At the r²SCAN level, CoNi2Ir (P2/m) shows a saturation magnetisation μ_0M_s of 0.95 T and a spin polarization of the density of states at the Fermi level of -51 %.